| crystal | space group | functional | remark | result |
|---|---|---|---|---|
| MnICl | P21/m, No. 11 | r²SCAN+U+rVV10 shifted to the HSE06 gap | - | zero-frequency electronic refractive index 1.99; electronic part of the relative permittivity (εel) 3.97; index of refraction at 589 nm 2.05; long-wavelength birefringence 0.049; Δn(589 nm) 0.058; constringence 23 |
| BiGaAl2S6 | C2/c, No. 15 | r²SCAN+rVV10 | - | effective mass of electrons 0.77 m_0 |
| Y6MgAl5 | Cmmm, No. 65 | DFT-r2SCAN | - | shear modulus 40.9 GPa; Young's modulus (Y) 101 GPa; Poisson's ratio σ 0.23; calculated density 4.01 g cm⁻³; bulk modulus 62.9 GPa; AU 2.6 |
| PdCrTe3 | R-3, No. 148 | DFT-r2SCAN | - | density of states at the Fermi energy including spin-orbit interaction 0.57 per eV per atom |
| CuZnF5 | P21/c, No. 14 | DFT-r2SCAN | - | computed lowest direct bandgap 1.45 eV |
| LaY2Te4 | Cmcm, No. 63 | r²SCAN+rVV10 | - | ħω_p (intraband, unscreened) 2.08 eV; minimum unscreened ħω_p over polarizations 1.49 eV; lowest-energy plasmon 15.45 eV; αs (opaque sample) 72 %; T_lum (film thickness 10 nm) 75 %; spectral width of the indefinite-permittivity range 0.00 eV |
| NaPu(PO4)2 | C2/m | r²SCAN+U | - | ⟨V_Bader⟩(Na) 9.6 Å3; ⟨V_Bader⟩(Pu) 14.8 Å3; ⟨V_Bader⟩(P) 3.0 Å3; ⟨V_Bader⟩(O) 17.2 Å3 |
| rhodium diphosphide | Pnnm, No. 58 | DFT-r2SCAN | - | interband part of Im ε(ω) at a photon energy of 0.5 eV 0.84; interband part of Im ε(ω) at a photon energy of 0.75 eV 0.93; interband part of Im ε(ω) at a photon energy of 1 eV 2.4; interband part of Im ε(ω) at a photon energy of 1.25 eV 4.3; interband part of Im ε(ω) at a photon energy of 1.5 eV 6.8; interband part of Im ε(ω) at a photon energy of 2 eV 12 |
| La2Co2Si2C | C2/m, No. 12 | DFT-r2SCAN | - | shear modulus 54.3 GPa; Young's modulus (Y) 137 GPa; Poisson's ratio σ 0.26; calculated density 6.21 g cm⁻³; bulk modulus 92.1 GPa; AU 1.2 |
| Mg2Au8Ge | Immm, No. 71 | DFT-r2SCAN | - | interband part of Im ε(ω) at a photon energy of 3 eV 7.9; interband part of Im ε(ω) at a photon energy of 5 eV 4.8 |
| WMnFe | Imma, No. 74 | DFT-r2SCAN | - | iron electric field gradient (Vzz) -2.82 ×10²¹ V/m²; EFG asymmetry (Fe) 0.26 |
| Cs2BeTe2 | Ibam, No. 72 | r²SCAN+rVV10 | - | c-axis hole effective mass 0.88 m_0; mh* along a 1.5 m_0; hole effective mass along b 2.4 m_0 |
| Nb2Rh9Ga | P4/mmm, No. 123 | DFT-r2SCAN | - | wavelength of the dip in reflectivity 520 nm; reflectance at the dip minimum 62 % |
| TmZnAl | P63/mmc, No. 194 | DFT-r2SCAN | metallic, and in good metals electrons carry most of the heat | K/G 1.31; compressional wave velocity 4.68 km s⁻¹; shear-wave speed cs 2.88 km s⁻¹; average acoustic velocity 3.18 km s⁻¹; θ_Debye 350 K; κ_min 0.80 W/(m K) |
| KOH·4H2O | P21/c | r²SCAN+rVV10 | - | effective mass of electrons 0.52 m_0 |
| Ba4NpPu3O12 | R-3, No. 148 | r²SCAN+U | - | neptunium site moment -2.60 Bohr magnetons; plutonium site moment 3.57 Bohr magnetons |
| AgHgCdCl5 | C2/c, No. 15 | r²SCAN+rVV10 | - | ΔEf -0.94 eV/atom |
| Li2CaP2O7 | R32 | r²SCAN shifted to the HSE06 gap | - | optical absorption edge at 1 μm⁻¹ (direct transitions only) 7.68 eV; computed onset–gap separation (E_onset − E_gap) 0.75 eV; optical absorption edge at 10 μm⁻¹ (direct transitions only) 8.78 eV; 589 nm absorption coefficient due to k-conserving transitions 0.00 per μm; photovoltaic efficiency limit of a 0.5 μm film from direct optical transitions 0.0 % |
| Y6Bi3SbAs2 | C2/m, No. 12 | r²SCAN+rVV10 | metallic, and in good metals electrons carry most of the heat | K/G 1.59; compressional wave velocity 4.24 km s⁻¹; shear-wave speed cs 2.48 km s⁻¹; average acoustic velocity 2.75 km s⁻¹; θ_Debye 268 K; κ_min 0.55 W/(m K) |
| Ba8AgSn2 | C2/m | DFT-r2SCAN | - | occupation n_5p per Sn atom 4.4; occupied Sn 5p band centre relative to EF -1.38 eV |
| DyFeGe2 | P21/m, No. 11 | DFT-r2SCAN | 4f moments left out | normalized volume derivative of the magnetic moment, (V/M)(dM/dV) 1.89; bulk modulus 94.1 GPa |
| NiMnF6 | R-3, No. 148 | r²SCAN+U | - | Mn quadrupolar coupling constant CQ (absolute value) 2.84 MHz; highest ν_NQR(Mn) 0.853 MHz; fluorine electric field gradient (Vzz) 16.3 ×10²¹ V/m²; EFG asymmetry (F) 0.22 |
| CrRh4Pt4 | I4/mmm, No. 139 | DFT-r2SCAN | - | size of the spin moment per chromium atom with spin-orbit interaction included 2.62 Bohr magnetons; size of the spin moment per rhodium atom with spin-orbit interaction included 0.51 Bohr magnetons; size of the spin moment per platinum atom with spin-orbit interaction included 0.15 Bohr magnetons; total ms (with SOC) 0.21 μB per formula unit |
| Ti4AgIn3 | I4/mmm, No. 139 | DFT-r2SCAN | - | bulk modulus K 103 GPa |
| K2RuBr4Cl2 | C2/m, No. 12 | r²SCAN+rVV10 | - | effective mass of electrons 8.90 m_0 |
| Pt2FeGe | Fmmm, No. 69 | DFT-r2SCAN | - | dNN(Fe–Ge) 2.48 Å; dNN(Pt–Ge) 2.50 Å |
| Fe2Rh4Ir3 | C2/m, No. 12 | DFT-r2SCAN | - | bulk modulus K 277 GPa |
| LaPtAl4Ge2 | R-3m, No. 166 | DFT-r2SCAN | - | plasma frequency ωp 3.40 eV; square root of the mean-square Fermi velocity 7.06 ×10⁵ m/s; bulk resistivity × electron mean free path 31.9 ×10⁻¹⁶ Ω m²; minimum plasma frequency 2.33 eV; ħω_p (max) 3.83 eV; ρλ product along the best axis 25.3 ×10⁻¹⁶ Ω m² |
| YZn2P2 | P-3m1, No. 164 | DFT-r2SCAN | - | bulk modulus K 90 GPa |
| C5H16ClN2O4PPd | P-1 | r²SCAN+rVV10 | - | ⟨V_Bader⟩(N) 10.1 Å3; ⟨V_Bader⟩(H) 4.9 Å3; ⟨V_Bader⟩(Pd) 17.8 Å3; ⟨V_Bader⟩(C) 8.6 Å3; ⟨V_Bader⟩(P) 3.6 Å3; ⟨V_Bader⟩(O) 18.1 Å3 |
| Fr2PtH2 | I4/mmm, No. 139 | DFT-HSE06 | - | computed electronic band gap 2.04 eV |
| 2H-barium manganite | P63/mmc, No. 194 | DFT-HSE06 | - | computed electronic band gap 3.88 eV |